compound; case; theory; remark; A_iso(⁶⁹Ga) [MHz]; anisotropic part (A∥ − a_iso)/2 of the ⁶⁹Ga hyperfine interaction [MHz]
wurtzite GaN; fluorine–fluorine defect pair (F_{N}–F_{N}), charge +1, spin 1/2, about C1 symmetry, nucleus: Ga with 1 F at 1.88 Å, 2 N at 1.92 to 1.93 Å and 1 Ga at 2.51 Å, 3.19 Å from the atom with the most spin; PBEsol on HSE06 geometries; "this charge is never the stable one; the isotropic part lacks core polarization"; 1005; 40.5